{"compound": "second activated complex formed as HCl splits the aluminum–nitrogen bond of Al(OH)F(H₂O)-NHAl(OH)₂(H₂O) (a cluster mimicking AlN) in aqueous solution", "system": "3 further explicit waters, etchant at 1 mol/L, its parts already together, a path on which the metal first binds the new group; at this point: Al-N breaks and H transfer", "method": "ωB97M-V/SMD//B3LYP-D4", "Wiberg bond index of the Al–N bond to the leaving group": 0.06, "IAO charge on the central Al atom [e]": 1.42, "intrinsic atomic orbital (IAO) charge of the departing nitrogen [e]": -1.10}
{"compound": "first transition state for Al–N bond cleavage in Al(OH)₂(H₂O)-NH₂ (AlN cluster model) by HBr in water", "system": "3 further explicit waters, etchant at 1 mol/L, its parts already together, a path on which the metal first binds the new group; at this point: Al-Br forms and H transfer", "method": "ωB97M-V/SMD//B3LYP-D4", "Wiberg bond index of the Al–N bond to the leaving group": 0.42, "IAO charge on the central Al atom [e]": 1.53, "intrinsic atomic orbital (IAO) charge of the departing nitrogen [e]": -0.83, "Wiberg index of the developing Al···Br bond": 0.16}
{"compound": "Al(OH)F(H₂O)-NHAl(OH)₂(H₂O) (AlN cluster model) + HF + H₃O⁺ at TS1 of aqueous Al-N bond cleavage", "system": "3 further explicit waters, etchant at 1 mol/L, its parts already together, a path on which the metal first binds the new group; at this point: Al-F forms", "method": "ωB97M-V/SMD//B3LYP-D4", "Wiberg bond index of the Al–N bond to the leaving group": 0.47, "IAO charge on the central Al atom [e]": 1.54, "intrinsic atomic orbital (IAO) charge of the departing nitrogen [e]": -1.04, "Wiberg index of the developing Al···F bond": 0.09}